BeCdSn2P4 [I-4]; r²SCAN; mass density 4.45 g/cc; formation energy ΔE_cp relative to the most competing phases 27 meV/atom; cohesive energy 3.32 eV/atom
tetragonal ZnLa2Sb4 [P-4m2, tetragonal]; r²SCAN; mass density 6.82 g/cc; formation energy ΔE_cp relative to the most competing phases -24 meV/atom; cohesive energy 3.73 eV/atom; D(E_F) 0.39 per eV per atom
monoclinic In2ZnSeS3 [P2/m, monoclinic]; r²SCAN+rVV10; mass density 4.70 g/cc; formation energy ΔE_cp relative to the most competing phases 15 meV/atom; cohesive energy 3.50 eV/atom
triclinic CoSO4F [P-1, triclinic]; r²SCAN+rVV10; mass density 3.57 g/cc; formation energy ΔE_cp relative to the most competing phases -18 meV/atom; cohesive energy 4.43 eV/atom
PrSbTe [P4/nmm]; r²SCAN+rVV10; mass density 7.14 g/cc; formation energy ΔE_cp relative to the most competing phases -109 meV/atom; D(E_F) 0.19 per eV per atom
Ta2Ni3Se8 [Pbam]; r²SCAN; mass density 6.92 g/cc; formation energy ΔE_cp relative to the most competing phases -34 meV/atom; cohesive energy 4.54 eV/atom
CaPbGeO5 [C2/c]; r²SCAN; mass density 6.08 g/cc; cohesive energy 4.82 eV/atom
tetragonal SnPd5Te2 [I4/mmm, tetragonal]; r²SCAN; mass density 9.20 g/cc; formation energy ΔE_cp relative to the most competing phases -1 meV/atom; cohesive energy 3.99 eV/atom; D(E_F) 0.38 per eV per atom
trigonal Mg3Se2S [P-3m1, trigonal]; r²SCAN+rVV10; mass density 3.76 g/cc; formation energy ΔE_cp relative to the most competing phases 11 meV/atom; cohesive energy 3.86 eV/atom
trigonal Mo2FeTlO8 [P-3, trigonal]; r²SCAN+U; mass density 4.74 g/cc; formation energy ΔE_cp relative to the most competing phases 7 meV/atom
BaMg2Si2O7 [C2/c]; r²SCAN; mass density 3.72 g/cc; formation energy ΔE_cp relative to the most competing phases 3 meV/atom; cohesive energy 6.04 eV/atom
monoclinic CoNa2GeO4 [Pc, monoclinic]; r²SCAN+U; mass density 3.75 g/cc; formation energy ΔE_cp relative to the most competing phases -14 meV/atom
cubic Ru2NbSc [Fm-3m, cubic]; r²SCAN; mass density 8.87 g/cc; formation energy ΔE_cp relative to the most competing phases -46 meV/atom; cohesive energy 6.35 eV/atom; D(E_F) 0.13 per eV per atom
tetragonal Ag4Zr3 [I4/mmm, tetragonal]; r²SCAN; mass density 8.57 g/cc; formation energy ΔE_cp relative to the most competing phases 9 meV/atom; cohesive energy 4.17 eV/atom; D(E_F) 0.41 per eV per atom
hexagonal SnZnLu [P63mc, hexagonal]; r²SCAN; mass density 9.39 g/cc; formation energy ΔE_cp relative to the most competing phases 75 meV/atom; cohesive energy 3.49 eV/atom; D(E_F) 0.42 per eV per atom
VAs6O12 [R-3]; r²SCAN; mass density 4.23 g/cc; formation energy ΔE_cp relative to the most competing phases 91 meV/atom; cohesive energy 4.34 eV/atom; D(E_F) 0.30 per eV per atom
Sc5Sb4S [I4/m]; r²SCAN+rVV10; mass density 5.23 g/cc; formation energy ΔE_cp relative to the most competing phases 42 meV/atom; cohesive energy 4.83 eV/atom; D(E_F) 0.26 per eV per atom
Na2SrAl4Si4O16 [Iba2]; r²SCAN; mass density 2.91 g/cc; formation energy ΔE_cp relative to the most competing phases -8 meV/atom; cohesive energy 6.18 eV/atom [measured: density 2.95 g/cm³ (stronalsite, minor Ba present, specific gravity)]
Y2Cu2Sn [P4/mbm]; MS2; mass density 6.75 g/cc; D(E_F) 0.55 per eV per atom
monoclinic Sc3SbS2 [C2/c, monoclinic]; r²SCAN; mass density 4.38 g/cc; formation energy ΔE_cp relative to the most competing phases 92 meV/atom; cohesive energy 5.13 eV/atom; D(E_F) 0.51 per eV per atom
orthorhombic OsTb3B7 [Cmcm, orthorhombic]; r²SCAN; mass density 9.46 g/cc; formation energy ΔE_cp relative to the most competing phases -10 meV/atom; D(E_F) 0.14 per eV per atom
orthorhombic SnCu2Se2S [Cmc21, orthorhombic]; r²SCAN; mass density 5.44 g/cc; formation energy ΔE_cp relative to the most competing phases 40 meV/atom; cohesive energy 3.52 eV/atom
rhombohedral In3Se2 [R-3m, rhombohedral]; r²SCAN; mass density 6.18 g/cc; formation energy ΔE_cp relative to the most competing phases 59 meV/atom; cohesive energy 2.94 eV/atom; D(E_F) 0.23 per eV per atom
SrPd4Al8 [I4/mmm]; r²SCAN+rVV10; mass density 5.69 g/cc; formation energy ΔE_cp relative to the most competing phases 26 meV/atom; cohesive energy 4.49 eV/atom; D(E_F) 0.25 per eV per atom
orthorhombic AuRb2I4 [Pbam, orthorhombic]; r²SCAN; mass density 4.54 g/cc; formation energy ΔE_cp relative to the most competing phases 46 meV/atom; cohesive energy 2.43 eV/atom
tetragonal Th4AuSe3 [I4/mmm, tetragonal]; r²SCAN+rVV10; mass density 10.58 g/cc; formation energy ΔE_cp relative to the most competing phases -10 meV/atom; cohesive energy 6.18 eV/atom; D(E_F) 0.63 per eV per atom
Hf2IrN2 [I4/mmm]; r²SCAN; mass density 15.62 g/cc; formation energy ΔE_cp relative to the most competing phases 44 meV/atom; D(E_F) 0.28 per eV per atom
triclinic Ni3K2Ge5O14 [P-1, triclinic]; r²SCAN+U; mass density 4.55 g/cc; formation energy ΔE_cp relative to the most competing phases 37 meV/atom
tetragonal Al3AgAs2Te2 [P-4m2, tetragonal]; r²SCAN; mass density 4.64 g/cc; formation energy ΔE_cp relative to the most competing phases 34 meV/atom; cohesive energy 3.49 eV/atom
Ni2MnTi3(AsO4)6 [R3]; r²SCAN+U; mass density 3.99 g/cc; formation energy ΔE_cp relative to the most competing phases 47 meV/atom
hexagonal Sc4SbS3 [P63/mmc, hexagonal]; r²SCAN; mass density 4.26 g/cc; formation energy ΔE_cp relative to the most competing phases 38 meV/atom; cohesive energy 5.28 eV/atom; D(E_F) 0.55 per eV per atom
rhombohedral MoMn2CaBa4O12 [R3m, rhombohedral]; r²SCAN+U; mass density 5.70 g/cc; formation energy ΔE_cp relative to the most competing phases 11 meV/atom